| Crystal | Space group | Case | Theory | Remark | Result |
|---|---|---|---|---|---|
| Si on Al's site near the interface of Al2O3 on Si(001) | - | 2.5 Å into the amorphous Al2O3 from interface 2, the lower (001) face of Si against Al2O3, at a site bonded to 4 O, Fermi level at the VBM of Si, against Si and fcc Al | hybrid DFT (HSE06) | one site in one model; includes a wider rearrangement of the stack; a hybrid's energy for a metal is a doubtful reference; not checked against measurements | defect formation energy in charge state +1 0.55 eV |
| Cu | Fm-3m | Zr-F pair (Zr on Cu's site and F on Cu's site), 108-site supercell | RPBE on rescaled r2SCAN geometries | not checked against measurements; the interaction reaches far, so further shells and periodic images may matter; only an order of magnitude, with no vibrational entropy | log₁₀ K_pair at 100 °C (dilute-limit equilibrium ratio of pair concentration to the product of isolated-solute concentrations, all per host atom) 12.6; log₁₀ K_pair at 400 °C (dilute-limit equilibrium ratio of pair concentration to the product of isolated-solute concentrations, all per host atom) 7.0 |
| bare Rh(111) surface | - | I atom (bonded to Ti, and to 3 Rh of the surface; one of 3 alike) of intact adsorbed TiI4, adsorbate coverage of 1.01 per nm² | PBEsol ΔSCF on r2SCAN+rVV10 geometries | its lab check passed, but had no case like this; partly dissociated, with a bond stretched by over 18%; at best metastable, as a reacted form is lower | BE(I 3d5/2) relative to the Fermi edge with single-line experimental calibration 619.94 eV |
| a 6-atom Ir cluster on bare monoclinic WO3(001) | - | lowest form found, unreacted with the surface | DFT-PBEsol | the same calculation in r2SCAN+rVV10 missed its lab check | energy per atom relative to the bulk metal 2.33 eV; E_bind per atom, free-atom reference (positive = stable) 6.04 eV; dissociation energy into adsorbed 4-atom and 2-atom clusters 2.86 eV; dissociation energy into adsorbed 3-atom and 3-atom clusters 3.95 eV |
| monoclinic ordered Sc0.125Al0.875N | Cm, no. 8 | Si dopant on an Al site, ordered alloy, Wyckoff position 4b, coordinated by 4 N at an average distance of 1.89 Å | hybrid DFT (HSE06) | a lower state may be missing; a charge may not be stable; the host's gap may be too narrow; this method missed its lab check | charge-state transition level (0/+) under the CBM 0.19 eV; charge-state transition level (-/0) under the CBM 0.11 eV |
| dissociation of adsorbed SiH3CH3 into adsorbed CH3 and SiH3 on the Ni/Si-terminated NiSi(111) surface bearing 1.3 N,N'-diisopropylacetamidinate (iPr-amd) per nm² | - | 1.54 nm² cell, iPr-amd: N,N'-diisopropylacetamidinate | harmonic transition-state theory on optB88-vdW//rev-vdW-DF2 | the same calculation in rev-vdW-DF2 missed its lab check on clean surfaces' barriers; only an estimate, as no saddle converged | log10 k_b (s⁻¹ per site, unit coverages) at 300 °C -8.0; log10 γ (reaction probability per gas-phase collision with the surface, no blocking by the layer, 300 °C) -12.2 |
| amorphous Ga-Zn-O with Ga:Zn = 2:1 | - | O atom (bonded to 3 Ga and 1 Zn at 1.89 to 2.41 Å), quenched structure 7, no defects | DFT (r2SCAN) | such values missed their lab check; a learned potential made the glass | NQCC C_Q for ¹⁷O 3.44 MHz; electric field gradient asymmetry parameter 0.54 |
| gaseous Co(CO)2(NO)(CNMe) | - | name: dicarbonyl(methyl isocyanide)(nitrosyl)cobalt | G0W0@ωB97X-D3(BJ)//ωB97X-D3(BJ) | not checked against measurements; spin-contaminated | BE of occupied level 13 (levels counted from the highest, degeneracies grouped) 14.6 eV; BE of occupied level 14 (levels counted from the highest, degeneracies grouped) 15.4 eV; BE of occupied level 15 (levels counted from the highest, degeneracies grouped) 15.7 eV; BE of occupied level 16 (levels counted from the highest, degeneracies grouped) 16.2 eV; BE of occupied level 17 (levels counted from the highest, degeneracies grouped) 16.7 eV; BE of occupied level 18 (levels counted from the highest, degeneracies grouped) 16.9 eV |
| amorphous In-Ga-Zn-O (In:Ga:Zn = 1:3:6) | - | Ga atom (bonded to 4 O at 1.82 to 1.92 Å), quenched structure 7, no defects | HSE06 on r2SCAN geometries | such values missed their lab check; a learned potential made the glass | quadrupole interaction constant C_Q of the ⁷¹Ga nucleus 17.2 MHz |
| formation of cyclo[CH2CH2CH2CH2CHCH]* and H* from cyclo[CH2CH2CH2CH2CH2CH]* on the RuAl(110) facet with Al/Ru termination | - | - | rev-vdW-DF2 | this method missed its lab check | forward activation barrier from the adsorbed reactant 0.07 eV |
| Fe on Ga's site with added H near the interface of SiO2 on the polar faces of GaN | - | SiO2/GaN interface 1, gallium-polar (0001) orientation of the GaN, 3.2 Å into the GaN | DFT (r2SCAN) | one site in one model; shallow levels aren't counted; its depth differs with its charge | stable charge state at the VBM of GaN 1 e; stable charge state for the Fermi level at the GaN conduction band minimum 0.00 e |
| MgO | Fm-3m | Cu on Mg's site, net spin 1 μB at charge 0 and 0 μB at charge -1 | HISS | such values missed their lab check | energy released on relaxing charge state 0 from the equilibrium geometry of charge state -1 to its own 1.48 eV; Huang–Rhys factor S for relaxation in charge state 0 from the geometry of charge state -1 21; ħω_eff, charge state q = 0, along the 0/-1 configuration coordinate 65 meV; energy released on relaxing charge state -1 from the equilibrium geometry of charge state 0 to its own 1.54 eV; Huang–Rhys factor S for relaxation in charge state -1 from the geometry of charge state 0 22; ħω_eff, charge state q = -1, along the 0/-1 configuration coordinate 65 meV |